DFT results

formula & symmetry & system & theory & valence band maximum below the vacuum level [eV] & measured \\
\hline
O1 Pb1 & - & neutral O monovacancy in a sheet, 36-atom supercell & LDA & 3.59 & - \\
trigonal As2 Ga1 In1 & P3m1 & (11$\bar{2}$0) surface plane, 8.3 Å thin film & r²SCAN & 5.35 & - \\
orthorhombic As1 Ga3 Sb2 & Imm2 & (1 0 0) surface plane, 4.3 Å thin film & HSE06 & 5.39 & - \\
wurtzite GaP & - & (11$\bar{2}$0) surface plane, 7.7 Å thin film & PBEsol & 5.55 & GaP (F-43m): ionisation energy 5.86 eV \\
HfSiC2 & R3m & (11-20) surface, 8.3 Å film & PBE & 3.76 & - \\
zinc-blende BN & - & (1 1 0) surface plane, 7.7 Å thin film & HSE06@PBE & 7.51 & - \\
trigonal Ge2 Se1 Sn1 Te2 & P3m1 & (11$\bar{2}$0) surface plane, 8.4 Å thin film & PBEsol & 4.69 & - \\
wurtzite BP & P63mc & (10-10) surface, 13.8 Å film & PBE+D4 & 5.04 & - \\